First-principles data

Q: What does PET-OMat-S (machine-learned potential) give for SnGe3Se2Te2 [Cm]?
A: The bulk elastic modulus is 32 GPa.

Q: What does GGA-PBEsol give for Be2ZnSSe2 [Cmc21]?
A: The bulk elastic modulus is 79 GPa.

Task: estimate the PET-MAD-S 1.6 (machine-learned potential) result for ZnIn3PTe2Se2 [P1].
Answer: bulk elastic modulus 33 GPa

Q: What does PET-MAD-S 1.6 (machine-learned potential) give for Cd6S5Se [P3m1]?
A: The bulk elastic modulus is 59 GPa.

Q: What does PET-MAD-S 1.6 (machine-learned potential) give for Ta2W2Ru [C2/m]?
A: The bulk elastic modulus is 214 GPa.

Q: What does GGA-PBEsol give for FeB-type LaSi [Pnma]?
A: The bulk elastic modulus is 74 GPa.

Task: estimate the GGA-PBEsol result for K3TlIn2I6 [Cm].
Answer: bulk elastic modulus 15 GPa

Task: estimate the GGA-PBEsol result for Mg4TeSe3 [P-43m].
Answer: bulk elastic modulus 45 GPa

Q: What does GGA-PBEsol give for Eu4PtPd [C2/m]?
A: The bulk elastic modulus is 22 GPa.

Q: What does GFN1-xTB (tight binding) give for Nb8V [I4/mmm]?
A: The bulk elastic modulus is 109 GPa.

Task: estimate the GGA-PBEsol result for FeIrRh3 [Cm] (remark: not the ground state).
Answer: bulk elastic modulus 274 GPa

Q: What does PET-OMat-S (machine-learned potential) give for Y4LaAl5 [P4/mmm]?
A: The bulk elastic modulus is 61 GPa.